First-principles data

compound  symmetry  theory  remark  mean Fermi velocity [10⁵ m/s]
beta-ZrSi  -  LDA  doubtful  4.912
ZrSSe  R3m  LDA  -  1.917
In  P63/mmc  GGA-PBEsol  doubtful  9.529
AuBi2  Fm-3m  PW91  -  12.83
InGaPSb  P3m1  GGA-PBE  doubtful  3.592
hcp Co  -  PBE+D2  doubtful  3.535
B2 MnRh  -  r2SCAN+rVV10  doubtful  3.786
hcp Rh  -  SCAN  doubtful  4.092
ZrMoP2  P-6m2  GGA-PBEsol  -  2.714
TiS2  P-3m1  PBE+D3(BJ)  -  3.349
CoNiSnSi  P4mm  LDA  -  3.485
Se  Pbam  GGA-PBEsol  doubtful  10.96
YSn3  Pm-3m  optB86b-vdW  -  7.000
AuGaTe2  P3m1  PBE+D3(BJ)  doubtful  3.607
Bi2TeSe  R-3m  GGA-PBEsol  doubtful  9.713
InGaNSb  R3m  GGA-PBEsol  doubtful  4.104
InAlNSb  P3m1  LDA  doubtful  3.939
Ca3Sr  Pm-3m  GGA-PBEsol  doubtful  2.825
TeS3  Im-3m  GGA-PBE  doubtful  11.03
NiAg3  Pm-3m  GGA-PBEsol  -  4.944
In2AgSn  P4/mmm  PW91  doubtful  7.897
TiNbRu2  Fm-3m  optB88-vdW  -  3.367
YPb3  Pm-3m  LDA  -  5.787
LiAlPI  R3m  LDA  -  2.813